According to ωB97X-D3(BJ), the gas-phase reaction Ni(tmeda)Cl2 + Si2H6 → NiH(tmeda)Cl + SiH3SiH2Cl (tmeda: tetramethylethylenediamine) has a Si-Cl distance (new bond in the second product) of 2.06 Å, a Si-Cl Mayer bond order (new bond in the second product) of 1.11 and a Hirshfeld charge on the Si at the reaction site in the second product of 0.25 e.
According to ωB97X-D3(BJ), the transition state for formation of Rh(SiH3)(CO)2 and SiH3Cl from RhCl(CO)2 and Si2H6 by homogeneous vapor-phase silylation (singlet path) has a Si-Cl distance (forming bond) of 2.24 Å and a Si-Cl Mayer bond order (forming bond) of 0.73.
According to ωB97X-D3(BJ), the gas-phase reaction MoOCl4 + SiH(OSiH3)3 → MoH(O)Cl3 + SiCl(OSiH3)3 (second reactant: a molecular model of a hydride; surface modeled: silica) has a Si-Cl distance (new bond in the second product) of 2.06 Å, a Si-Cl Mayer bond order (new bond in the second product) of 1.12 and a Hirshfeld charge on the Si at the reaction site in the second product of 0.57 e.
According to ωB97X-D3(BJ), the transition state of the gas-phase ligand metathesis of CuCl with SiH(CH3)3 yielding CuH and SiCl(CH3)3 (singlet path) has a Si-Cl distance (forming bond) of 2.70 Å and a Si-Cl Mayer bond order (forming bond) of 0.31.
At the ωB97X-D3(BJ) level, the gas-phase protolysis SiH2Cl2 + (CH3)3CNH2 → SiH2ClNHC(CH3)3 + HCl shows a Si-Cl distance (reacting bond in the first reactant) of 2.04 Å, a Si-Cl Mayer bond order (reacting bond in the first reactant) of 1.18, a Hirshfeld charge on the Si in the first reactant of 0.35 e, a H-N distance (reacting bond in the second reactant) of 1.02 Å and a H-N Mayer bond order (reacting bond in the second reactant) of 0.99.
According to ωB97X-D3(BJ), the reactant complex of the gas-phase oxidative addition RhCl(PF3)2 + SiH2Cl2 → Rh(SiH2Cl)Cl2(PF3)2 (singlet) has a Si-Cl distance (bond that the reaction breaks) of 2.12 Å, a Si-Cl Mayer bond order (bond that the reaction breaks) of 0.91, a Rh-Si distance (bond that the reaction forms) of 3.63 Å, a Rh-Si Mayer bond order (bond that the reaction forms) of 0.00, a Rh-Cl distance (bond that the reaction forms) of 2.44 Å and a Rh-Cl Mayer bond order (bond that the reaction forms) of 0.41.
According to ωB97X-D3(BJ), gaseous SiCl2⁻ (doublet, anion of: silicon dichloride) has a Si-Cl distance (center to ligand) of 2.208 Å and a Cl-Si-Cl angle of 98 degrees.
According to ωB97X-D3(BJ), the gas-phase oxidative addition MoCp(CO)(NO) + SiH2Cl2 → Mo(SiH2Cl)CpCl(CO)(NO) has a Si-Cl distance (reacting bond in the second reactant) of 2.04 Å, a Si-Cl Mayer bond order (reacting bond in the second reactant) of 1.18 and a Hirshfeld charge on the Si in the second reactant of 0.35 e.
According to ωB97X-D3(BJ), the gas-phase protolysis SiCl4 + (CH3)3CNH2 → SiCl3NHC(CH3)3 + HCl has a Si-Cl distance (reacting bond in the first reactant) of 2.02 Å, a Si-Cl Mayer bond order (reacting bond in the first reactant) of 1.25, a Hirshfeld charge on the Si in the first reactant of 0.34 e, a H-N distance (reacting bond in the second reactant) of 1.02 Å and a H-N Mayer bond order (reacting bond in the second reactant) of 0.99.
According to ωB97X-D3(BJ), the reactant complex for the gas-phase reaction of SiCl3(CH2CH2CH3) with Si(OCH3)(OSiH3)3 to give Si(OSiH3)3(OSiCl2(CH2CH2CH3)) and CH3Cl (singlet; second reactant: a molecular model of a methoxy group; surface modeled: silica) has a Si-Cl distance (bond that the reaction breaks) of 2.04 Å, a Si-Cl Mayer bond order (bond that the reaction breaks) of 1.19, a C-O distance (bond that the reaction breaks) of 1.42 Å, a C-O Mayer bond order (bond that the reaction breaks) of 0.86, a Si-O distance (bond that the reaction forms) of 3.54 Å and a Si-O Mayer bond order (bond that the reaction forms) of 0.00.
At the ωB97X-D3(BJ) level, the gas-phase protolysis Si(CH3)3(N(CH3)2) + HCl → SiCl(CH3)2(N(CH3)2) + CH4 shows a Si-Cl distance (new bond in the first product) of 2.09 Å, a Si-Cl Mayer bond order (new bond in the first product) of 1.10, a Hirshfeld charge on the Si in the first product of 0.40 e, a H-C distance (new bond in the second product) of 1.10 Å and a H-C Mayer bond order (new bond in the second product) of 1.00.
According to ωB97X-D3(BJ), the gas-phase abstraction SiHCl3 + SiCl3 → SiHCl2 + SiCl4 has a Si-Cl distance (reacting bond in the first reactant) of 2.03 Å, a Si-Cl Mayer bond order (reacting bond in the first reactant) of 1.22 and a Hirshfeld charge on the Si in the first reactant of 0.35 e.
At the ωB97X-D3(BJ) level, the transition state of the gas-phase reaction HfCpCl3 + SiH(OSiH3)3 → HfHCpCl2 + SiCl(OSiH3)3 (singlet path; second reactant: a molecular model of a hydride; surface modeled: silica) (remark: another of the model's groups binds in the highest saddle, which may lie too low) shows a Si-Cl distance (forming bond) of 2.30 Å and a Si-Cl Mayer bond order (forming bond) of 0.68.
At the ωB97X-D3(BJ) level, gaseous SiCl2 (name: silicon dichloride) shows a Si-Cl distance (center to ligand) of 2.071 Å and a Cl-Si-Cl angle of 101 degrees.
At the ωB97X-V level, the transition state of the gas-phase reaction WCl5 + cyclo[CH2SiH2CH2SiH2] → W(CH2SiH2CH2SiH2Cl)Cl4 (doublet path; second reactant: a molecular model of a carbosilane ring of two Si; surface modeled: a low-k organosilicate) shows a Si-Cl distance (forming bond) of 2.90 Å and a Si-Cl Mayer bond order (forming bond) of 0.16.
At the ωB97X-D3(BJ) level, the bimolecular gas-phase exchange SiCl4 + SiH(CH3)3 → SiHCl3 + SiCl(CH3)3 shows a Si-Cl distance (reacting bond in the first reactant) of 2.02 Å, a Si-Cl Mayer bond order (reacting bond in the first reactant) of 1.25, a Hirshfeld charge on the Si in the first reactant of 0.34 e, a Si-H distance (reacting bond in the second reactant) of 1.49 Å, a Si-H Mayer bond order (reacting bond in the second reactant) of 0.94 and a Hirshfeld charge on the Si in the second reactant of 0.36 e.